DFT results

With TASK, we obtain for an a-HfO2 overlayer on an a-InGaZnO4 underlayer (interface ID: 1) (remark: one small model of the interface; the same calculation in HSE06 missed its lab check) a height of the valence band edge of amorphous InGaZnO4 above that of amorphous HfO2 of -0.13 eV and an E_CBM(a-HfO2) − E_CBM(a-InGaZnO4) of 2.98 eV.
With TASK, we obtain for a stack of HfO2/SiO2 on Si(001) (model 2) (interface 2, the first interface of SiO2 with HfO2) (remark: one small model of the interface; the same calculation in HSE06 missed its lab check) a height of the valence band edge of amorphous SiO2 above that of amorphous HfO2 of -0.57 eV and an E_CBM(a-HfO2) − E_CBM(a-SiO2) of -2.61 eV.
With HISS, we obtain for a ZrO2/SiO2/Si(001) stack (interface 1, the upper (001) face of Si against SiO2) (remark: one small model of the interface; the same calculation in HSE06 missed its lab check) a valence band edge of Si relative to that of amorphous SiO2 of 4.45 eV and a conduction band offset, EC(a-SiO2) − EC(Si) of 2.68 eV.
Calculations on a stack of orthorhombic HfO2(100) on amorphous SiO2 (interface ID: 1) with r²SCAN (remark: one small model of the interface; the same calculation in HSE06 missed its lab check) yield a valence band offset (VBM of orthorhombic HfO2 less that of amorphous SiO2) of 0.49 eV and a conduction band offset (CBM of amorphous SiO2 less that of orthorhombic HfO2) of 0.99 eV.
Calculations on a stack of amorphous SiO2 on β-Ga2O3(010) (interface ID: 1) with HISS (remark: one small model of the interface; the same calculation in HSE06 missed its lab check) yield a valence band offset (VBM of β-Ga2O3 less that of amorphous SiO2) of 0.56 eV and a conduction band offset (CBM of amorphous SiO2 less that of β-Ga2O3) of 2.62 eV.
With rev-vdW-DF2 with spin-orbit coupling, we obtain for monolayer SnS2 on a polar monolayer of CuInP2Se6 (√3×√3 on 1×1 cells, rotated by 30°, the polar layer strained to fit, the polar layer's dipole towards SnS2, which lies on its side with the Cu) (remark: not checked against measurements) a valence-band offset ΔEv (SnS2 minus polar layer) of -1.266 eV, a SnS2 VB edge position relative to E_vac below the polar layer of -6.993 eV and a conduction band minimum of SnS2 relative to the vacuum level below the polar layer of -5.441 eV.
With HISS, we obtain for GeO2 on (001)-oriented germanium (interface ID: 2) (remark: one small model of the interface; the same calculation in HSE06 missed its lab check) a valence band edge of Ge relative to that of amorphous GeO2 of 3.66 eV and a conduction band offset, EC(a-GeO2) − EC(Ge) of 1.69 eV.
With HISS, we obtain for a stack of SiO2 on Si(001) under 1.5% biaxial compression (interface ID: 2) (remark: one small model of the interface; the same calculation in HSE06 missed its lab check) a valence band edge of Si relative to that of amorphous SiO2 of 4.67 eV and a conduction band offset, EC(a-SiO2) − EC(Si) of 2.65 eV.
Calculations on monolayer MoS2 on a polar monolayer of CuInP2S6 (2×2 on 1×1 cells, the polar layer strained to fit, the polar layer's dipole away from MoS2, which lies on its side without the Cu) with HSE06 on r²SCAN+rVV10 geometries (remark: not checked against measurements) yield a valence-band offset ΔEv (MoS2 minus polar layer) of 0.808 eV, a MoS2 VB edge position relative to E_vac below the polar layer of -5.851 eV, a conduction band offset of MoS2 relative to the polar layer of 0.608 eV and a conduction band minimum of MoS2 relative to the vacuum level below the polar layer of -3.696 eV.
With HSE06, we obtain for a stack of pseudomorphic Si0.5Ge0.5 on Si(001) (interface ID: 1) (remark: this method missed its lab check) a valence band offset (VBM of Si0.5Ge0.5 less that of Si) of 0.51 eV.
With HSE06, we obtain for a stack of SiO2 on the polar faces of GaN (interface 1, the Ga face, (0001), of GaN against SiO2) (remark: one small model of the interface; this method missed its lab check) a VBM difference, GaN minus amorphous SiO2 of 1.04 eV and a conduction-band discontinuity ΔEc, amorphous SiO2 minus GaN of 3.22 eV.
Calculations on monolayer WSe2 on a polar monolayer of α-In2Se3-type In2S3 (2×2 on √3×√3 cells, rotated by 30°, the polar layer strained to fit, the polar layer's dipole towards WSe2, which lies on its fourfold side) with optB86b-vdW (remark: not checked against measurements) yield a valence-band offset ΔEv (WSe2 minus polar layer) of 0.272 eV, a WSe2 VB edge position relative to E_vac below the polar layer of -6.779 eV, a conduction band offset of WSe2 relative to the polar layer of 0.541 eV and a conduction band minimum of WSe2 relative to the vacuum level below the polar layer of -5.202 eV.